Computed values

PBE0-D3(BJ)//ωB97X-D3(BJ) gives the gas-phase dissociative electron attachment e⁻ + Mo(NtBu)2Cl → Mo(NtBu)2⁻ + Cl (remark: not checked against measurements) a thermodynamic threshold energy at 0 K of 3.44 eV.